First-principles data

ordered GaSe₀.₇₅S₀.₂₅ (Cm, monoclinic), nanosheet, 1 ML by r2SCAN+D3(BJ) -> cleavage energy 0.26 J/m²
TaGaOCl₄ (C2, monoclinic), nanosheet, 2-layer-thick film by rVV10 -> cleavage energy 0.28 J/m²
TaMoS4 (Pmma), sheet, 3 layers by rVV10 -> cleavage energy 0.50 J/m²
W2SeTe3 (Cm), sheet, 2 layers by r2SCAN+rVV10 -> cleavage energy 0.38 J/m²